Relaxed structures from a DFT study of interstitial Cr in B4C (Cm)

They can include metastable forms and reference structures, such as a clean host or a free molecule. Learned potentials proposed many of the starting structures, and made any amorphous part.

A periodic cell (B96C24Cr, charge +1, net moment 1 μB), relaxed in r2SCAN with forces of up to 0.15 eV/Å left:
121
Lattice="-4.8622 0 8.8409 -8.7521 -5.594 -0.0004 8.7521 -5.594 0.0004" pbc="T T T"
B -0.054 -11.154 0.014
B 4.366 -8.387 0.007
B -0.05 -5.618 0.012
B 0.858 -9.737 0.518
B 0.862 -7.035 0.517
B 5.235 -6.952 0.537
B -3.458 -6.941 0.517
B -3.515 -4.226 0.536
B 0.771 -4.178 0.499
B 5.294 -4.238 0.518
B 0.774 -1.402 0.5
B -6.385 -6.39 1.316
B 2.365 -4.787 1.315
B -0.578 -10.249 1.444
B -1.979 -9.279 1.357
B -4.831 -7.464 1.439
B -1.977 -7.496 1.355
B 3.799 -7.482 1.444
B -0.577 -6.522 1.445
B 2.369 -6.518 1.36
B -6.386 -4.66 1.359
B -4.954 -3.694 1.445
B -2.016 -3.696 1.36
B 3.921 -3.709 1.441
Cr 2.104 -2.79 1.365
B -2.016 -1.891 1.359
B -0.621 -4.713 1.45
B -0.622 -0.87 1.451
B 0.929 -9.742 2.289
B 0.932 -7.029 2.288
B 5.307 -6.965 2.289
B -3.397 -6.947 2.293
B -3.444 -4.213 2.288
B 0.866 -4.208 2.331
B 5.354 -4.231 2.293
B 0.865 -1.375 2.332
B -2.53 -8.386 2.811
B -6.95 -5.55 2.814
B 1.803 -5.626 2.813
B -2.569 -2.792 2.806
B -4.302 -8.386 2.945
B -8.758 -5.56 2.925
B -0.007 -5.619 2.923
B -4.362 -2.792 2.921
C 1.075 -8.385 3.119
C -3.299 -5.584 3.116
C 5.45 -5.594 3.117
C 1.057 -2.792 3.151
B -0.264 -8.386 3.602
B -4.641 -5.571 3.6
B 4.109 -5.609 3.605
B -0.292 -2.793 3.608
C -1.603 -8.386 4.102
C -5.988 -5.582 4.087
C 2.761 -5.593 4.089
C -1.629 -2.791 4.101
C -5.065 -8.384 4.407
B -11.184 -5.593 4.436
C -9.458 -5.578 4.411
B -2.432 -5.587 4.437
C -0.707 -5.598 4.41
B -6.806 -2.792 4.435
C -5.079 -2.791 4.409
B -6.802 -8.386 4.456
B -1.563 -9.745 4.959
B -1.557 -7.027 4.958
B 2.814 -6.952 4.961
B -5.935 -6.943 4.952
B -5.934 -4.223 4.96
B -1.563 -4.154 4.963
B 2.82 -4.233 4.952
B -1.561 -1.431 4.963
B -4.421 -9.289 5.769
B -4.421 -7.485 5.767
B -8.806 -6.484 5.776
B -0.052 -6.493 5.779
B -8.806 -4.686 5.777
B -0.053 -4.696 5.774
B -4.423 -3.694 5.777
B -4.424 -1.891 5.774
B -3.004 -10.275 5.858
B -7.38 -7.474 5.866
B 1.369 -7.48 5.865
B -3.002 -6.498 5.86
B -3.004 -4.679 5.866
B -7.382 -3.698 5.866
B 1.373 -3.702 5.869
B -3.004 -0.904 5.868
B -1.492 -9.759 6.705
B -5.859 -6.964 6.696
B -1.489 -7.012 6.704
B 2.887 -6.962 6.705
B -5.864 -4.215 6.704
B -1.484 -4.16 6.704
B 2.894 -4.214 6.695
B -1.484 -1.424 6.703
B -4.98 -8.386 7.209
B -9.373 -5.588 7.221
B -0.62 -5.589 7.221
B -4.984 -2.791 7.213
B -6.761 -8.387 7.329
B -11.173 -5.585 7.324
B -2.42 -5.593 7.324
B -6.787 -2.792 7.338
C -1.357 -8.386 7.526
C -5.745 -5.595 7.519
C 3.007 -5.582 7.519
C -1.319 -2.792 7.498
B -2.703 -8.387 7.983
B -7.092 -5.571 7.98
B 1.661 -5.606 7.981
B -2.597 -2.789 8.185
C -4.039 -8.386 8.503
C -8.419 -5.579 8.51
C 0.333 -5.598 8.51
C -4.048 -2.79 8.513
B -9.169 -8.387 8.797
C -7.453 -8.385 8.823
C -3.165 -5.634 8.801
C -11.918 -5.544 8.802
C -7.515 -2.791 8.83

A periodic cell (B252C63Cr, charge +1, net moment 1 μB), relaxed in r2SCAN with forces of up to 0.21 eV/Å left:
316
Lattice="1.4589 0 13.2618 -10.6971 -8.391 -4.4211 10.6971 -8.391 4.4211" pbc="T T T"
B -8.333 -9.187 -3.12
B -8.331 -7.453 -3.075
B -5.332 -9.75 -2.144
B -5.379 -7.012 -2.149
B -4.46 -11.188 -1.625
B -8.896 -8.348 -1.624
B -4.505 -5.592 -1.631
B -6.241 -11.187 -1.492
B -6.301 -5.589 -1.519
C -5.242 -8.386 -1.318
B -2.235 -5.595 -0.858
B -2.196 -11.188 -0.839
B -6.585 -8.369 -0.833
C -3.534 -11.188 -0.332
C -7.933 -8.386 -0.348
C -3.564 -5.592 -0.335
C -2.645 -13.982 -0.026
B -0.004 -11.187 -0.003
B -4.374 -8.389 0.004
C -2.645 -8.395 -0.025
B -0.053 -5.63 0.001
C -2.654 -2.797 -0.025
B 0.857 -15.322 0.506
B 0.867 -12.618 0.522
B -3.503 -12.548 0.527
B -3.504 -9.828 0.528
B 0.868 -9.758 0.521
B -7.878 -9.745 0.524
B 0.856 -7.053 0.506
B -7.882 -7.022 0.523
B -3.506 -6.955 0.524
B -3.521 -4.232 0.525
B 0.769 -4.189 0.488
B 0.769 -1.404 0.488
B -2.004 -14.869 1.343
B -1.998 -13.079 1.346
B 2.378 -12.088 1.342
B -6.368 -10.284 1.344
B 2.378 -10.288 1.341
B -1.999 -9.297 1.346
B -2.004 -7.506 1.343
B -6.372 -6.494 1.341
B 2.365 -6.532 1.346
B 2.364 -4.798 1.301
B -2.018 -3.701 1.344
Cr 2.103 -2.796 1.35
B -2.017 -1.892 1.343
B -0.59 -15.836 1.432
B -0.576 -12.094 1.431
B -0.575 -10.28 1.431
B -4.948 -9.3 1.433
B -4.949 -7.482 1.432
B -0.59 -6.539 1.432
B -0.625 -4.726 1.44
B -0.625 -0.867 1.44
B 0.927 -15.331 2.28
B -3.434 -12.56 2.276
B 0.94 -12.604 2.271
B 5.32 -12.56 2.27
B -7.806 -9.762 2.273
B -3.435 -9.815 2.277
B 0.941 -9.771 2.27
B 5.318 -9.815 2.272
B -7.81 -7.015 2.271
B -3.433 -6.969 2.272
B 0.926 -7.044 2.281
B 5.319 -6.972 2.271
B -3.446 -4.22 2.276
B 0.867 -4.216 2.315
B 5.363 -4.235 2.278
B 0.866 -1.377 2.316
B -2.562 -13.982 2.791
B 1.818 -11.188 2.788
B -2.562 -8.394 2.792
B 6.192 -8.393 2.79
B 1.801 -5.636 2.797
B -2.57 -2.797 2.79
B 0.019 -11.187 2.899
B -4.356 -8.389 2.903
B 4.396 -8.395 2.903
B -0.01 -5.625 2.911
C 1.066 -13.969 3.104
C -3.304 -11.188 3.101
C 5.444 -11.188 3.097
C -7.679 -8.39 3.095
C 1.066 -8.406 3.103
C -3.307 -5.596 3.099
C 5.455 -5.599 3.103
C 1.058 -2.797 3.138
B -0.277 -13.967 3.579
B -4.645 -11.188 3.58
B 4.102 -11.188 3.575
B -9.02 -8.387 3.578
B -0.277 -8.408 3.58
B 8.462 -8.39 3.564
B -4.65 -5.595 3.575
B 4.113 -5.616 3.588
B -0.292 -2.798 3.598
C -1.616 -13.984 4.081
C -5.986 -11.188 4.078
C 2.764 -11.188 4.08
C -1.616 -8.392 4.081
C 7.133 -8.392 4.086
C -5.988 -5.591 4.078
C 2.764 -5.598 4.073
C -1.628 -2.797 4.088
B 1.942 -13.978 4.42
C 3.675 -13.982 4.393
B -2.431 -11.187 4.418
C -0.696 -11.189 4.391
B 6.308 -11.187 4.421
B -6.807 -8.392 4.416
C -5.076 -8.389 4.391
B 1.942 -8.396 4.42
C 3.675 -8.395 4.393
B 10.644 -8.354 4.423
B -2.442 -5.595 4.423
C -0.712 -5.603 4.4
B 6.323 -5.594 4.426
B 1.95 -2.796 4.447
C 3.69 -2.797 4.4
B -1.559 -12.622 4.942
B 2.816 -12.546 4.943
B -5.934 -9.827 4.944
B -1.557 -9.754 4.941
B 2.814 -9.829 4.944
B 7.177 -9.753 4.946
B -5.934 -6.953 4.936
B -1.567 -7.034 4.946
B 2.817 -6.962 4.943
B 7.19 -7.03 4.946
B -1.568 -4.161 4.949
B 2.818 -4.239 4.945
B -0.052 -15.879 5.763
B 4.323 -13.084 5.761
B -0.045 -12.088 5.756
B -0.044 -10.288 5.756
B -7.378 -9.301 5.85
B -4.425 -9.285 5.761
B 4.322 -9.292 5.761
B -7.379 -7.481 5.843
B -4.428 -7.488 5.759
B 4.326 -7.491 5.762
B -0.052 -6.497 5.763
B -0.053 -4.695 5.763
B 4.328 -3.7 5.765
B -0.054 -0.899 5.763
B 1.37 -14.891 5.851
B 1.374 -13.074 5.851
B -3.001 -12.097 5.85
B 5.737 -12.095 5.855
B -3 -10.278 5.85
B 5.738 -10.28 5.856
B 1.373 -9.301 5.851
B 1.371 -7.484 5.851
B -3.008 -6.504 5.854
B 5.747 -6.502 5.853
B -3.009 -4.687 5.857
B 5.75 -4.684 5.855
B 1.371 -3.708 5.857
B 1.371 -1.885 5.858
B -1.479 -12.61 6.686
B 2.89 -12.562 6.691
B -5.858 -9.816 6.688
B -1.477 -9.766 6.685
B 2.889 -9.813 6.692
B 7.252 -9.764 6.696
B -5.864 -6.966 6.685
B -1.487 -7.018 6.693
B 2.889 -6.969 6.691
B 7.263 -7.015 6.693
B -1.488 -4.173 6.694
B 2.89 -4.222 6.694
B 3.763 -13.984 7.208
B -0.598 -11.188 7.201
B -4.991 -8.388 7.205
B 3.763 -8.392 7.208
B -0.612 -5.595 7.21
B 3.765 -2.797 7.211
B 1.968 -13.983 7.321
B -2.383 -11.187 7.313
B 6.334 -11.187 7.327
B -6.794 -8.384 7.308
B 1.968 -8.39 7.321
B 10.686 -8.358 7.332
B -2.409 -5.595 7.325
B 6.341 -5.594 7.324
B 1.969 -2.796 7.326
C -1.348 -13.981 7.515
C -5.693 -11.188 7.486
C 3.022 -11.188 7.516
C -1.348 -8.395 7.514
C 7.39 -8.389 7.52
C -5.734 -5.595 7.516
C 3.018 -5.594 7.516
C -1.357 -2.797 7.518
B 1.68 -11.188 7.993
B -2.694 -8.377 7.974
B 6.047 -8.39 7.996
B 1.677 -5.597 7.999
C 0.342 -11.188 8.497
C -4.03 -8.382 8.491
C 4.709 -8.393 8.499
C 0.337 -5.593 8.501
B -0.483 -13.984 8.837
C 1.248 -13.986 8.813
B -4.785 -11.188 8.786
C -3.07 -11.188 8.81
B 3.887 -11.187 8.84
C 5.617 -11.189 8.817
B -0.483 -8.39 8.837
C 1.248 -8.391 8.813
B 8.254 -8.388 8.844
C 9.985 -8.384 8.821
C -7.54 -8.341 8.79
B -4.866 -5.59 8.836
C -3.132 -5.593 8.816
B 3.89 -5.592 8.837
C 5.621 -5.597 8.812
B -0.49 -2.796 8.841
C 1.245 -2.797 8.816
B -3.937 -12.633 9.344
B -3.936 -9.743 9.344
B 0.386 -15.42 9.362
B 4.758 -12.623 9.364
B 0.392 -12.549 9.358
B 0.391 -9.827 9.359
B 4.76 -9.752 9.363
B 9.127 -9.824 9.37
B -3.99 -7.027 9.362
B 0.388 -6.955 9.361
B 4.761 -7.031 9.358
B 9.131 -6.951 9.367
B -3.991 -4.156 9.362
B 0.384 -4.232 9.365
B 4.765 -4.158 9.364
B 0.386 -1.361 9.364
B 1.897 -14.885 10.18
B 1.899 -13.084 10.179
B -2.447 -12.089 10.181
B 6.268 -12.089 10.185
B -2.446 -10.288 10.181
B 6.269 -10.288 10.184
B 1.898 -9.292 10.179
B 1.898 -7.491 10.18
B -2.481 -6.495 10.184
B 6.268 -6.497 10.18
B -2.482 -4.693 10.184
B 6.273 -4.7 10.181
B 1.899 -3.699 10.182
B 1.9 -1.895 10.182
B -1.058 -14.891 10.27
B -1.042 -13.077 10.272
B 3.317 -12.096 10.272
B -5.313 -10.268 10.266
B 3.317 -10.279 10.273
B -1.043 -9.298 10.271
B 7.688 -9.297 10.278
B -1.057 -7.484 10.271
B 7.69 -7.48 10.276
B -5.432 -6.493 10.271
B 3.318 -6.503 10.264
B 3.32 -4.683 10.271
B -1.06 -3.705 10.274
B -1.06 -1.888 10.274
B 0.457 -15.402 11.109
B 0.466 -12.561 11.108
B 4.832 -12.609 11.113
B 0.464 -9.815 11.108
B 4.833 -9.766 11.112
B 9.208 -9.812 11.116
B 0.458 -6.973 11.108
B 4.832 -7.018 11.107
B 9.211 -6.967 11.114
B 0.456 -4.221 11.113
B 4.841 -4.168 11.109
B 0.458 -1.372 11.111
B 1.336 -13.981 11.625
B 5.708 -11.188 11.63
B 1.335 -8.395 11.625
B 10.086 -8.39 11.631
B 5.706 -5.597 11.626
B 1.339 -2.797 11.62
B -0.46 -13.981 11.743
B 3.91 -11.187 11.744
B -0.46 -8.393 11.743
B 8.288 -8.388 11.746
B 3.903 -5.6 11.729
B -0.465 -2.796 11.745
C 0.597 -11.188 11.932
C 4.963 -8.39 11.937
C 0.569 -5.6 11.932
B 3.618 -13.972 12.402
B 7.996 -11.188 12.414
B 3.617 -8.403 12.402
B 8.003 -5.607 12.396
B 3.721 -2.798 12.584
C 2.28 -13.97 12.916
C 6.657 -11.188 12.92
C 2.28 -8.405 12.916
C 11.034 -8.391 12.922
C 6.667 -5.602 12.912
C 2.276 -2.796 12.924
C 3.188 -11.189 13.236
C 7.565 -8.393 13.237
C 3.157 -5.645 13.211
B 5.831 -8.393 13.257
B 6.705 -9.829 13.784
B 6.708 -6.958 13.782
B 8.214 -9.292 14.605
B 8.216 -7.49 14.605
B 5.261 -13.072 14.692
B 5.26 -9.304 14.692
B 5.265 -7.491 14.692
B 5.383 -3.717 14.687
C 11.266 -8.385 16.353

A periodic cell (B96C24Cr, charge +6), relaxed in HSE06 with forces of up to 0.15 eV/Å left:
121
Lattice="-4.8622 0 8.8409 -8.7521 -5.594 -0.0004 8.7521 -5.594 0.0004" pbc="T T T"
B 0.867 -9.748 0.502
B -3.506 -6.968 0.501
B 0.869 -7.034 0.5
B 5.209 -6.92 0.494
B -3.539 -4.269 0.496
B 0.915 -4.169 0.482
B 5.246 -4.23 0.501
B 0.918 -1.428 0.482
B -2.004 -9.296 1.321
B -2.001 -7.5 1.317
B -6.332 -6.475 1.305
B 2.368 -6.499 1.324
B -6.383 -4.689 1.321
B 2.414 -4.711 1.308
B -2.084 -3.705 1.304
B -2.085 -1.895 1.302
B -0.573 -10.266 1.429
B -4.941 -7.489 1.412
B 3.795 -7.478 1.431
B -0.579 -6.517 1.424
B -0.523 -4.736 1.43
B -4.955 -3.709 1.431
B 3.81 -3.705 1.415
B -0.526 -0.858 1.434
B -3.43 -6.977 2.245
B 5.322 -4.217 2.246
B 0.95 -9.743 2.259
B -7.717 -6.994 2.278
B 0.945 -7.037 2.255
B 5.288 -6.936 2.27
B -3.462 -4.251 2.271
B 1.014 -4.202 2.278
Cr -0.541 -2.795 2.345
B -2.551 -8.394 2.766
B -6.913 -5.565 2.795
B 1.833 -5.622 2.795
B -2.597 -2.797 2.831
B -4.334 -8.393 2.881
B -8.72 -5.55 2.926
B 0.028 -5.644 2.923
B -4.388 -2.799 2.911
C 1.071 -8.389 3.085
C -3.298 -5.609 3.071
C 5.453 -5.586 3.078
C 1.134 -2.796 3.132
B -4.643 -5.616 3.547
B 4.106 -5.567 3.548
B -0.281 -8.393 3.555
C -1.62 -8.392 4.06
C -5.98 -5.588 4.075
C 2.768 -5.595 4.071
C -1.508 -2.8 4.084
B -6.688 -8.391 4.387
C -5.018 -8.387 4.385
B 1.939 -8.385 4.393
C -9.471 -5.571 4.373
B -2.451 -5.618 4.389
C -0.722 -5.617 4.372
B 6.303 -5.578 4.39
C -5.09 -2.792 4.387
B 0.131 -2.796 4.529
B -1.564 -9.734 4.921
B -1.565 -7.046 4.923
B -5.906 -6.931 4.925
B 2.82 -6.945 4.931
B 2.842 -4.259 4.924
B -5.939 -4.243 4.926
B -1.585 -4.191 4.909
B -1.573 -1.407 4.913
B -4.431 -9.295 5.746
B -4.428 -7.49 5.75
B -8.845 -6.491 5.697
B -0.062 -6.497 5.736
B -8.806 -4.707 5.735
B -0.097 -4.707 5.691
B -4.439 -3.67 5.748
B -4.451 -1.91 5.749
B -3.005 -10.283 5.841
B -7.382 -7.498 5.791
B 1.39 -7.493 5.847
B -3.005 -6.501 5.841
B -3.013 -4.707 5.838
B -7.37 -3.676 5.848
B 1.368 -3.684 5.79
B -3.001 -0.894 5.843
B -1.477 -9.759 6.681
B -5.861 -6.957 6.685
B -1.476 -7.022 6.676
B 2.884 -6.957 6.691
B -5.861 -4.227 6.694
B -1.505 -4.166 6.678
B 2.888 -4.231 6.684
B -1.502 -1.427 6.676
B -5.018 -8.392 7.205
B -9.357 -5.606 7.196
B -0.608 -5.583 7.194
B -4.991 -2.792 7.218
B -6.812 -8.391 7.314
B -11.154 -5.595 7.311
B -2.405 -5.594 7.31
B -6.781 -2.792 7.326
C -1.369 -8.39 7.505
C -5.734 -5.589 7.502
C 3.019 -5.592 7.506
C -1.345 -2.797 7.48
B -2.727 -8.389 7.964
B -7.083 -5.612 7.975
B 1.668 -5.577 7.975
B -2.69 -2.803 7.963
C -4.069 -8.392 8.484
C -8.424 -5.612 8.48
C 0.327 -5.583 8.479
C -4.033 -2.796 8.496
B -4.847 -11.18 8.804
C -7.522 -8.392 8.793
B -0.508 -8.393 8.818
C -11.874 -5.59 8.797
B -4.85 -5.602 8.807
C -3.124 -5.6 8.795
C -7.562 -2.795 8.783
B -0.492 -2.803 8.815

A periodic cell (B96C24Cr, charge +6, net moment 4 μB), relaxed in HSE06 with forces of up to 0.15 eV/Å left:
121
Lattice="-4.8622 0 8.8409 -8.7521 -5.594 -0.0004 8.7521 -5.594 0.0004" pbc="T T T"
B -4.379 -2.796 0.01
B 0.784 -4.229 0.449
B 0.862 -9.727 0.519
B 0.867 -7.054 0.514
B 5.243 -6.956 0.534
B -3.442 -6.938 0.52
B -3.512 -4.231 0.532
B 5.312 -4.249 0.52
B 0.788 -1.362 0.452
Cr 2.12 -2.794 1.198
B -6.375 -6.361 1.317
B 2.379 -4.825 1.311
B -2.009 -3.694 1.342
B -2.011 -1.897 1.344
B -0.575 -10.259 1.444
B -1.975 -9.283 1.353
B -1.975 -7.498 1.351
B 3.814 -7.488 1.447
B 2.374 -6.551 1.358
B -0.571 -6.522 1.442
B -0.616 -4.71 1.427
B -6.381 -4.635 1.359
B -4.938 -3.699 1.445
B -0.614 -0.882 1.431
B -4.821 -7.45 1.456
B 3.934 -3.733 1.457
B -3.384 -9.833 2.303
B 0.93 -9.742 2.287
B -7.869 -6.951 2.284
B 0.935 -7.036 2.281
B 5.325 -6.968 2.286
B -3.386 -6.946 2.305
B -3.425 -4.216 2.284
B 0.88 -4.231 2.282
B -2.513 -8.389 2.808
B -6.945 -5.555 2.811
B 1.808 -5.629 2.807
B -2.548 -2.797 2.797
B -8.761 -5.557 2.924
B -0.006 -5.629 2.919
B -4.351 -2.797 2.922
B -4.291 -8.39 2.968
C 1.16 -2.794 3.023
C 1.064 -8.388 3.106
C -3.287 -5.58 3.112
C 5.461 -5.602 3.112
B -0.26 -2.794 3.424
B -0.275 -8.391 3.601
B -4.637 -5.557 3.585
B 4.111 -5.631 3.583
C -1.615 -8.39 4.117
C -5.99 -5.59 4.077
C 2.758 -5.599 4.077
C -1.552 -2.797 4.067
B -6.776 -8.39 4.406
C -5.059 -8.39 4.402
B 1.938 -8.393 4.411
C -9.468 -5.597 4.408
B -2.426 -5.574 4.417
C -0.709 -5.586 4.406
C -5.093 -2.797 4.398
B -2.43 -0.021 4.42
B -1.572 -7.032 4.946
B 2.792 -6.951 4.937
B -5.926 -6.94 4.931
B -5.954 -4.238 4.935
B 2.831 -4.247 4.927
B -1.541 -4.142 4.935
B -1.544 -1.451 4.935
B -1.58 -9.751 4.951
B -4.424 -9.278 5.762
B -7.366 -7.488 5.843
B -4.425 -7.503 5.761
B -8.815 -6.499 5.773
B -0.05 -6.468 5.773
B -8.81 -4.715 5.775
B -0.058 -4.691 5.77
B -4.455 -3.698 5.765
B 1.384 -3.696 5.845
B -4.457 -1.902 5.763
B -3.006 -10.309 5.871
B 1.357 -7.497 5.863
B -3 -6.478 5.869
B -2.995 -4.662 5.871
B -7.392 -3.7 5.862
B -3 -0.931 5.873
B -1.492 -9.757 6.719
B -5.858 -6.962 6.694
B -1.478 -7.026 6.718
B 2.866 -6.956 6.709
B -5.884 -4.234 6.703
B -1.492 -4.167 6.721
B 2.899 -4.227 6.693
B -1.496 -1.425 6.72
B -4.982 -8.39 7.22
B -9.378 -5.597 7.248
B -0.623 -5.59 7.248
B -5.053 -2.799 7.22
B -6.762 -8.392 7.33
B -11.166 -5.582 7.346
B -2.41 -5.605 7.343
B -6.82 -2.8 7.347
C -1.333 -8.388 7.516
C -5.739 -5.603 7.503
C 3.012 -5.586 7.505
B -2.732 -2.785 7.641
C -1.307 -2.797 7.566
B -2.689 -8.395 7.98
B -7.09 -5.57 7.98
B 1.661 -5.611 7.984
C -4.032 -8.392 8.498
C -8.421 -5.588 8.516
C 0.33 -5.597 8.517
C -4.004 -2.793 8.46
B -4.914 -11.132 8.831
B -9.157 -8.391 8.832
C -7.466 -8.388 8.824
B -4.911 -5.651 8.826
C -3.154 -5.64 8.801
C -11.909 -5.543 8.805
C -7.521 -2.794 8.83

A periodic cell (B96C24Cr, charge +5, net moment 1 μB), relaxed in HSE06 with forces of up to 0.20 eV/Å left:
121
Lattice="-4.8622 0 8.8409 -8.7521 -5.594 -0.0004 8.7521 -5.594 0.0004" pbc="T T T"
B 0.87 -9.746 0.506
B -3.508 -6.964 0.502
B 0.87 -7.041 0.504
B 5.201 -6.923 0.502
B -3.548 -4.262 0.5
B 0.914 -4.179 0.494
B 5.244 -4.224 0.503
B 0.911 -1.423 0.498
B -2.004 -9.291 1.32
B -2.002 -7.497 1.315
B -6.338 -6.473 1.314
B 2.372 -6.511 1.324
B -6.377 -4.685 1.322
B 2.416 -4.721 1.311
B -2.095 -3.717 1.298
B -2.096 -1.878 1.298
B -0.575 -10.257 1.425
B -4.942 -7.483 1.415
B 3.791 -7.486 1.43
B -0.577 -6.524 1.425
B -0.536 -4.747 1.425
B -4.962 -3.7 1.431
B 3.808 -3.702 1.418
B -0.544 -0.843 1.429
B -3.428 -6.972 2.246
B 5.322 -4.215 2.247
B 0.951 -9.746 2.258
B -7.712 -6.98 2.286
B 0.947 -7.039 2.256
B 5.286 -6.95 2.274
B -3.465 -4.237 2.272
B 1.031 -4.217 2.283
Cr -0.52 -2.794 2.258
B -2.55 -8.39 2.766
B -6.909 -5.561 2.791
B 1.84 -5.63 2.789
B -2.596 -2.797 2.833
B -4.333 -8.39 2.882
B -8.719 -5.553 2.92
B 0.034 -5.64 2.916
B -4.388 -2.798 2.908
C 1.074 -8.392 3.085
C -3.295 -5.604 3.07
C 5.454 -5.583 3.073
C 1.126 -2.806 3.142
B -4.639 -5.61 3.544
B 4.108 -5.578 3.545
B -0.278 -8.389 3.555
C -1.618 -8.391 4.061
C -5.974 -5.588 4.074
C 2.772 -5.6 4.073
C -1.484 -2.797 4.078
B -6.691 -8.39 4.388
C -5.019 -8.39 4.385
B 1.936 -8.394 4.399
C -9.471 -5.573 4.373
B -2.449 -5.61 4.389
C -0.717 -5.616 4.369
B 6.301 -5.579 4.391
C -5.094 -2.8 4.386
B 0.12 -2.827 4.476
B -1.567 -9.739 4.923
B -1.562 -7.042 4.921
B -5.908 -6.932 4.924
B 2.818 -6.948 4.931
B 2.84 -4.256 4.924
B -5.934 -4.242 4.931
B -1.582 -4.18 4.909
B -1.579 -1.415 4.909
B -4.432 -9.296 5.747
B -4.426 -7.494 5.747
B -8.841 -6.485 5.704
B -0.058 -6.483 5.734
B -8.817 -4.704 5.734
B -0.094 -4.701 5.693
B -3.006 -10.281 5.842
B -7.382 -7.496 5.796
B 1.386 -7.501 5.849
B -3.005 -6.497 5.843
B -3.003 -4.703 5.838
B -4.448 -3.683 5.755
B 1.371 -3.68 5.797
B -4.448 -1.928 5.75
B -3.004 -0.883 5.842
B -7.363 -3.681 5.851
B -1.482 -9.758 6.678
B -5.863 -6.958 6.683
B -1.473 -7.019 6.677
B 2.887 -6.958 6.696
B -5.867 -4.228 6.695
B -1.503 -4.165 6.675
B 2.885 -4.229 6.682
B -1.502 -1.427 6.676
B -5.015 -8.392 7.202
B -9.359 -5.603 7.198
B -0.603 -5.577 7.194
B -4.992 -2.799 7.223
B -6.808 -8.389 7.311
B -11.157 -5.593 7.312
B -2.401 -5.591 7.31
B -6.788 -2.796 7.323
C -1.369 -8.386 7.501
C -5.737 -5.595 7.507
C 3.017 -5.591 7.507
C -1.35 -2.796 7.485
B -2.723 -8.389 7.967
B -7.085 -5.61 7.982
B 1.67 -5.578 7.984
B -2.691 -2.798 7.982
C -4.065 -8.393 8.482
C -8.427 -5.606 8.482
C 0.326 -5.58 8.483
C -4.036 -2.799 8.508
B -4.85 -11.176 8.81
C -7.521 -8.391 8.792
B -0.506 -8.391 8.817
C -11.874 -5.586 8.801
B -4.85 -5.609 8.811
C -3.119 -5.605 8.798
C -7.557 -2.797 8.778
B -0.494 -2.798 8.82

A periodic cell (B96C24Cr, charge +2), relaxed in HSE06 with forces of up to 0.10 eV/Å left:
121
Lattice="-4.8622 0 8.8409 -8.7521 -5.594 -0.0004 8.7521 -5.594 0.0004" pbc="T T T"
B 0.871 -9.738 0.505
B 0.875 -7.043 0.503
B 5.249 -6.959 0.521
B -3.439 -6.937 0.505
B 5.315 -4.252 0.504
B -3.501 -4.229 0.52
B 0.809 -4.2 0.474
B 0.81 -1.392 0.475
B -1.968 -9.283 1.335
B -1.967 -7.501 1.333
B 2.378 -6.533 1.349
B -6.373 -6.384 1.306
B 2.381 -4.803 1.305
B -6.377 -4.656 1.346
B -2.004 -3.699 1.339
Cr 2.145 -2.798 1.343
B -2.004 -1.897 1.337
B -0.565 -10.256 1.424
B -4.806 -7.456 1.429
B 3.816 -7.489 1.431
B -0.563 -6.524 1.424
B -0.604 -4.714 1.42
B -4.937 -3.697 1.432
B 3.947 -3.729 1.43
B -0.604 -0.877 1.422
B 0.939 -9.746 2.273
B 0.942 -7.034 2.272
B 5.325 -6.97 2.273
B -3.375 -6.944 2.274
B -3.426 -4.216 2.271
B 0.877 -4.219 2.294
B 5.377 -4.243 2.273
B 0.877 -1.372 2.293
B -2.524 -8.39 2.791
B -6.938 -5.556 2.798
B 1.815 -5.629 2.798
B -2.548 -2.796 2.788
B -4.305 -8.391 2.922
B -8.749 -5.564 2.906
B 0.002 -5.624 2.904
B -4.345 -2.797 2.909
C 1.082 -8.389 3.102
C -3.282 -5.587 3.098
C 5.467 -5.6 3.1
C 1.106 -2.795 3.08
B -0.268 -2.798 3.52
B -0.257 -8.389 3.593
B -4.626 -5.569 3.585
B 4.123 -5.619 3.589
C -1.601 -8.391 4.084
C -5.978 -5.587 4.068
C 2.772 -5.598 4.07
C -1.585 -2.797 4.076
B -6.79 -8.391 4.429
C -5.062 -8.39 4.39
B -11.171 -5.599 4.419
C -9.452 -5.587 4.397
B -2.419 -5.591 4.42
C -0.699 -5.599 4.397
B -6.795 -2.798 4.417
C -5.07 -2.796 4.396
B -1.555 -9.752 4.944
B -1.552 -7.03 4.942
B 2.823 -6.957 4.942
B -5.926 -6.948 4.932
B -5.926 -4.23 4.94
B -1.546 -4.16 4.939
B 2.829 -4.238 4.93
B -1.543 -1.435 4.938
B -4.419 -7.491 5.749
B -2.995 -10.28 5.844
B -4.419 -9.294 5.751
B -7.373 -7.481 5.84
B 1.38 -7.483 5.848
B -8.795 -6.49 5.757
B -2.995 -6.502 5.844
B -0.046 -6.498 5.762
B -8.799 -4.693 5.76
B -2.994 -4.683 5.847
B -0.042 -4.702 5.756
B -7.371 -3.704 5.849
B -4.422 -3.699 5.758
B 1.38 -3.706 5.842
B -4.423 -1.897 5.755
B -2.994 -0.911 5.848
B -1.48 -9.761 6.687
B -5.854 -6.97 6.675
B -1.48 -7.02 6.686
B 2.894 -6.964 6.687
B -5.857 -4.222 6.685
B -1.477 -4.178 6.686
B 2.899 -4.218 6.674
B -1.475 -1.417 6.685
B -4.978 -8.391 7.192
B -9.361 -5.589 7.208
B -0.609 -5.597 7.208
B -4.997 -2.796 7.195
B -6.764 -8.392 7.306
B -11.159 -5.583 7.312
B -2.407 -5.606 7.311
B -6.784 -2.797 7.324
C -1.343 -8.391 7.511
C -5.729 -5.601 7.498
C 3.023 -5.586 7.5
C -1.314 -2.797 7.51
B -2.698 -2.791 7.847
B -2.693 -8.391 7.963
B -7.079 -5.574 7.957
B 1.673 -5.612 7.957
C -4.032 -8.391 8.483
C -8.407 -5.583 8.492
C 0.345 -5.604 8.492
C -4.014 -2.795 8.487
B -4.899 -11.153 8.832
B -9.174 -8.392 8.816
C -7.468 -8.39 8.802
C -11.9 -5.555 8.793
B -4.895 -5.63 8.829
C -3.148 -5.632 8.792
B -9.235 -2.798 8.834
C -7.508 -2.796 8.816
